DFT results

Compound	System	Functional	Remark	Result
a-SiO2 (4.1 OH/nm²)	O atom (in a molecule with no bond to the surface; bonded to C and Si; one of 2 alike) of intact adsorbed (3-aminopropyl)triethoxysilane, surface concentration Γ = 0.69 nm⁻²	r2SCAN+rVV10	one small patch, and a learned potential made the glass; the surface is metastable, as it has a lower form	O-C bond distance 1.44 angstrom; O-Si bond distance 1.62 angstrom; height above the topmost non-hydrogen atom of the adsorbate-free surface -0.2 angstrom
Ru(0001) fully covered with fcc-site H	O atom (in C4H10AlO; bonded to C and Al, and to Ru of the surface) of reacted AlMe2(OiPr) (split into C4H10AlO (on Ru) and CH4 (with H from the slab, with no bond to the surface)), surface concentration Γ = 0.99 nm⁻²	r2SCAN+rVV10	other products may be lower	O-C bond distance 1.43 angstrom; O-Al bond distance 1.74 angstrom; oxygen–ruthenium bond distance to the surface 2.31 angstrom; height above the topmost non-hydrogen atom of the adsorbate-free surface 2.3 angstrom